Calculated properties

| crystal | symmetry | case | theory | electron affinity [eV] |
|---|---|---|---|---|
| Al3 As2 Ga1 P2(11-20) surface | P3m1 | 3.9 Å film | PBEsol | 3.82 |